Computed values

crystal	space group	system	functional	remark	result
MgCp2 adsorbed on bare monoclinic HfO2(001)	-	intact molecule, surface coverage 0.95 nm^-2	RPBE-D3//r²SCAN+rVV10	not checked against measurements; partly dissociated, with a bond stretched by over 18%; the surface is metastable, as it has a lower form; a bond of the surface opens	binding energy to the surface (negative if bound) -2.28 eV
reaction HCOOH* → HCO* + OH* on Mo(321) precovered with 2.4 (Cp) per nm²	-	1.67 nm² surface supercell	harmonic transition-state theory on rev-vdW-DF2	this method missed its lab check on clean surfaces' barriers; the layer rearranges into a lower form than its reference; the layer has a lower arrangement that the search missed	log₁₀(k_−1/s⁻¹), reverse step, per site with θ = 1 for each reacting adsorbate, T = 300 °C -2.8
SiF₃-CH₂NH₂ cluster (modelling a low-k film, as deposited or after a plasma) undergoing H₃O⁺-assisted hydrolysis of its Si-C bond in water	-	1 M etchant, 3 more waters treated explicitly, associative channel, distinct from the lowest-lying path found	LC-ωPBE-D3(BJ)/SMD//B3LYP-D4	this method missed its lab check	ΔG‡(25 °C, largest rise from reactants or any earlier minimum) 138.8 kJ mol⁻¹
manganese adatom on tungsten (211)	-	-	transition-state theory on r²SCAN+rVV10 with PBEsol's prefactor	this method missed its lab check on barriers; the slab's magnetism may be an artefact	jump rate per path along the easiest diffusion direction at 25 °C 990000 s⁻¹; jump rate per path along the easiest diffusion direction at 100 °C 2.1e+07 s⁻¹; jump rate per path along the easiest diffusion direction at 250 °C 6.5e+08 s⁻¹; jump rate per path along the easiest diffusion direction at 400 °C 4.4e+09 s⁻¹
α-cristobalite SiO₂(101) surface with 4.9 single silanol groups/nm²	-	reaction O-SiH2(NHtBu)* + iPrOH → O-SiH2(OiPr)* + tBuNH2 (co-reactant's ligand exchange; following O-H* + SiH2(NHtBu)2 → O-SiH2(NHtBu)* + tBuNH2; the grafted Si is bonded to one O of the surface), 1.63 nm² surface cell	r²SCAN+rVV10	this method missed its lab check on barriers; a higher saddle may lie on the way	transition-state energy above the adsorbed reactants 0.72 eV; ΔE‡ relative to separated reactants -0.20 eV
non-crystalline In-Ga oxide of metal composition In:Ga = 1:5	-	O atom (bonded to 2 In and 1 Ga; 3.31 Å from the defect) at an O vacancy holding two H (charge +2; as one H on metal and a hydroxyl; the missing O was bonded to 3 Ga; nearest metals Ga at 1.9 Å, Ga at 2.2 Å, Ga at 2.3 Å, In at 3.5 Å and Ga at 3.7 Å)	HSE06 on r²SCAN geometries	such values missed their lab check; a learned potential made the glass	¹⁷O C_Q 4.65 MHz
4H-SiC	-	complex of a substitutional vanadium impurity at the silicon site and an interstitial hydrogen atom, 4H polytype, charge +1, spin 1/2, on the quasi-cubic site of Si, about C1 symmetry, nucleus: C with 3 Si at 1.86 Å and 1 V at 1.98 Å, 1.98 Å from the atom with the most spin	PBEsol on HSE06 geometries	-	¹³C isotropic hyperfine parameter a_iso -9.65 MHz; dipolar part of the ¹³C hyperfine interaction, (A∥ − A_iso)/2 4.54 MHz; Voronoi atomic spin population ρ 0.038 electrons
pristine Rh(111)	-	Si atom (in a molecule with no bond to the surface; bonded to 3 H and N) of intact adsorbed SiH3(NiPr2), θ = 1.01 nm⁻²	r²SCAN ΔSCF on r²SCAN+rVV10 geometries	not checked against measurements; at best metastable, as a reacted form is lower	initial-state part of the Si 2p3/2 shift (relative to Si bonded to 3 H and N in gaseous SiH3(NiPr2), after adding the adsorbate-free surface's work function) 0.81 eV
zero-bias MIM junction of FE Hf₀.₅Zr₀.₅O₂(111) (Pca2_1) with Ru(0001) on both sides	-	6 cation planes thick, ordered alloy, hcp Ru strained to fit the film, single domain, polarization counted from cubic fluorite, with Ga in place of all the outermost cations and 1/2 O removed for each outermost cation at its top interface, polarized away from the top interface	LDA on r²SCAN+rVV10 geometries	not checked against measurements	top-contact Schottky barrier for electrons minus that of the stoichiometric contact 0.38 eV
a Ge dangling bond (backed by three Ge) near the interface of HfO2 on Ge(001)	-	0.7 Å into the Ge from interface 2, the lower (001) face of Ge against HfO2, total charge +1, reaction: Ge-H → bare Ge + H in a nearby bond	r²SCAN + transition-state theory with a kT/h prefactor	one path at one site in one model; an end point may not be fully relaxed; the path dips below its end; a carrier stays in the bands, so the reacting atoms have another charge; not checked against measurements	common logarithm of the zero-point-corrected back-reaction rate in s⁻¹ at 125 °C 8.8; common logarithm of the zero-point-corrected back-reaction rate in s⁻¹ at 400 °C 10.7
CH₂* on PF₃-precovered Ru(0001), 2.9 PF₃ nm⁻²	-	1.02 nm² surface supercell	rev-vdW-DF2	-	closest C(ads)–Ru(surf) contact 2.06 angstrom; closest H(ads)–Ru(surf) contact 1.82 angstrom; r_max(C–H), adsorbate-internal bonds 1.21 angstrom
the reaction SiH2I2* → SiH2I* + I* on Si-terminated CoSi2(111) precovered with 6.3 I per nm²	-	1.12 nm² cell	harmonic transition-state theory on RPBE//rev-vdW-DF2	the layer has a lower arrangement that the search missed; a lower path may have been missed	log10 γ (reaction probability per gas-phase collision with the surface, no blocking by the layer, 300 °C) -25.3
diamond cubic Si	Fd-3m	interstitial Re, charge 0, spin 1/2, about D2 symmetry, nucleus: Si with 4 Si at 2.35 to 2.36 Å, 4.5 Å from the atom with the most spin, mean of 4 alike, the lower in axial coupling's size of 2 such	DD-PBE0 on HSE06 geometries	-	Voronoi atomic spin population ρ 0.006 electrons
hydroxylated α-Al₂O₃(0001) with 15.3 bridging OH per nm²	-	reaction O-H* + PCl3 → O-PCl2* + HCl (first ligand exchange), 1.37 nm² surface cell	transition-state theory on rev-vdW-DF2//r²SCAN+rVV10	r2SCAN+rVV10 missed its lab check on barriers	log_10 r for barrier crossing from the gas phase (r in s⁻¹ per unoccupied site, p = 1 Torr, T = 100 °C) 1.0; log_10 r for barrier crossing from the gas phase (r in s⁻¹ per unoccupied site, p = 1 Torr, T = 200 °C) 1.1; log_10 r for barrier crossing from the gas phase (r in s⁻¹ per unoccupied site, p = 1 Torr, T = 300 °C) 1.2; log_10 r for barrier crossing from the gas phase (r in s⁻¹ per unoccupied site, p = 1 Torr, T = 400 °C) 1.3; log10(k/s⁻¹) from the adsorbed state at 100 °C 5.6; log10(k/s⁻¹) from the adsorbed state at 200 °C 7.1
pristine Ir(111)	-	C atom (in C5O5W; bonded to O and W; one of 3 alike) of the adsorbed product of the step W(CO)6 → W(CO)5* + CO*, θ = 0.98 nm⁻²	PBEsol ΔSCF on r²SCAN+rVV10 geometries	its lab check passed, but had no case like this; the product may have lower forms	binding energy of the C 1s photoemission line (zero at the Fermi level, calibrated using one measured line) 285.70 eV
a 6-atom Re cluster on monolayer h-BN	-	lowest flat-lying form	r²SCAN+rVV10	the flat form isn't level	min. d(Re–Re), intracluster 2.21 angstrom; nearest-neighbour distance to surface N 2.17 angstrom; net Bader charge of the cluster 0.56 e; net spin magnetisation of the cluster by Hirshfeld partitioning 1.8 Bohr magnetons; adhesion energy from a single-point free-cluster reference at the supported geometry (positive if bound) 1.86 eV
non-crystalline In-Ga oxide of metal composition In:Ga = 1:2	-	O atom (bonded to 2 In and 1 Ga; 3.44 Å from the defect) at an O vacancy holding one H (charge -1; as H on metal; the missing O was bonded to 2 Ga; nearest metals Ga at 1.4 Å, Ga at 1.7 Å, Ga at 2.6 Å, In at 2.9 Å and In at 3.5 Å)	LAK on r²SCAN geometries	such values missed their lab check; a learned potential made the glass; metals trap two of the electrons, and in HSE06 such forms are almost never as stable as charge +1	¹⁷O C_Q 3.35 MHz
InGaZnO₄	P2/m	complex of a substitutional lithium impurity at the zinc site and an interstitial fluorine atom, cation-ordered structure, total magnetic moment 2 μB for q = 0 and 1 μB for q = -1	r2SCAN meta-GGA	the same atoms are lower as another defect; such energies were too low in their lab check	vertical emission energy for radiative electron capture at charge state 0 0.87 eV; vertical valence-band-to-defect transition energy, initial charge 0 0.92 eV
WSi₂	I4/mmm	unsupported (110) film with a thickness of 1.14 nm, made, thickness: 5 atomic layers, top-side adsorbate: ordered O at 5.6 atoms/nm², temperature: 300 K, transport direction: [1-10]	PBEsol + non-self-consistent spin-orbit coupling on rescaled r²SCAN geometries	not checked against measurements	width-normalized ballistic conductance 5.03 G₀/nm; ballistic conductance normalised to cross-sectional area 0.344 ×10¹⁵ S/m²; ballistic conductance per unit area relative to bulk 2.60; (σ/τ)/(σ/τ)_bulk at equal constant τ 0.982; fraction of the adsorbate-free film's ballistic conductance along the same lattice direction 0.804
Si₀.₅Ge₀.₅(100) with OH on each dimer's Si and H on its Ge, alternating sides along the row	-	recoil ejection of GeH from the surface, single-trajectory result for a 8.068 eV outward normal recoil of the whole GeH group, 2 Ge-Ge and 1 Ge-Si bonds to the surface, Ge 2.09 Å below the highest atom, 1.22 nm² cell at 0 K	r²SCAN molecular dynamics	-	off-normal flight angle at the point of Ge escape 29 °; E_kin,∥(Ge) on clearing the surface 0.24 eV; slab KE as Ge clears the surface 0.88 eV; largest slab-atom displacement at the moment the ejected Ge comes clear 2.66 angstrom
Al₃Sc	Pm-3m	freestanding 2.53-nm-diameter nanowire oriented along the [100] direction, 120 atoms/cell, cell formula Al₉₀Sc₃₀	r2SCAN meta-GGA	-	average bond length change upon relaxation from the ideal cut -0.4 %; maximum internuclear distance across the wire 24.5 angstrom
pristine Cu(111)	-	O atom (bonded to C and Si, and to Cu of the surface; one of 2 alike) of intact adsorbed Si(OMe)4, θ = 1.14 nm⁻²	r²SCAN+rVV10	-	d(O–C) 1.44 angstrom; d(O–Si) 1.64 angstrom; length of the O-Cu bond to the substrate 2.26 angstrom; height above the topmost non-hydrogen atom of the adsorbate-free surface 2.3 angstrom
Pd2Al3	P-3m1	free-standing 1.17 nm thick (10-10) film, 10 atomic layers, both faces Al-terminated, 300 K, current along [0001]	PBEsol + non-self-consistent spin-orbit coupling on rescaled r²SCAN geometries	not checked against measurements	width-normalized ballistic conductance 5.16 G₀/nm; ballistic conductance normalised to cross-sectional area 0.343 ×10¹⁵ S/m²; ballistic conductance per unit area relative to bulk 0.764; (σ/τ)/(σ/τ)_bulk at equal constant τ 0.616
GaN	-	complex of a substitutional boron impurity at the gallium site and a substitutional fluorine impurity at the nitrogen site, charge +1, spin 1/2, about C1 symmetry, nucleus: F with 2 Ga at 1.95 to 1.97 Å, part of the defect, 2.59 Å from the atom with the most spin	r²SCAN on HSE06 geometries	this charge is never the stable one	Voronoi atomic spin population ρ 0.119 electrons